Calculated properties

Formula; Space group; Case; Theory; Remark; Surface energy σ [J m-2]; lab value
rubidium hexafluoroarsenate(V); R-3; (11-20) facet, 7.6 Å thin film; DFT (LDA); doubtful: it includes the strain energy of another functional's geometry; 0.34; -
rutile-type silicon dioxide (110) surface; -; 9.0 Å thin film; RPBE; doubtful: it includes the strain energy of another functional's geometry; 0.93; SiO2 (phase not stated): mean surface energy 0.2577 J/m² (powder, filler surface in air, sum of dispersion and polar components, gravimetric wetting measurement)
B2PSb (11-20) surface; P3m1; 3.5 Å thin film; DFT-PBEsol; doubtful: it includes the strain energy of another functional's geometry; 0.88; -
cubic NiP2; Pa-3; (001) surface, 8.1 Å film; DFT-r2SCAN; doubtful: it includes the strain energy of another functional's geometry; 1.22; -
LN (001) surface; C2/c; 9.8 Å thin film; SevenNet-0 (machine-learned potential); -; 1.69; -
MgHg2Te3 (100) surface; I-4m2; 4.6 Å thin film; DFT-PBEsol; -; 0.20; -
wurtzite ZnO; P63mc; (10-10) surface, 11.4 Å film; SevenNet-l3i5 (machine-learned potential); -; 0.85; -
L11 NiCu (10-10) surface; -; 3.6 Å thin film; PET-OMat-S (machine-learned potential); -; 2.05; -
Hf4TiC5; C2/m; (100) surface, 18.6 Å film; DFT-PBE; doubtful: it includes the strain energy of another functional's geometry; 4.11; -
LiAg2 (0001) surface; P-3m1; 6.9 Å thin film; optB88-vdW; -; 0.78; -
Ni3Fe (100) surface; I4/mmm; 3.5 Å thin film; DFT-PBEsol; -; 2.69; -
NbMo; Cmmm; (100) surface, 12.9 Å film; DFT-PBEsol; doubtful: it includes the strain energy of another functional's geometry; 3.34; -